First-principles data

| Crystal | Space group | Functional | Result |
|---|---|---|---|
| HgCd2F6(10-11) | #174 | r²SCAN+rVV10 | surface energy γ 0.78 J m⁻² |
| MgZrO3 (magnesium zirconate) | #148 | DFT-r2SCAN | crystal density 4.68 g/cm3; ΔE vs. competing phases 70 meV atom⁻¹; cohesive energy E_c 6.55 eV/atom |
| inverse perovskite lithium barium fluoride | - | DFT-r2SCAN | self-trapped hole (STH) binding energy 1.53 eV; self-trapped hole level depth 4.23 eV; hole hopping activation energy E_a 0.25 eV |
| BaZnGeO | #129 | r²SCAN+rVV10 | magnetic moment per atom 0.00 μB per atom |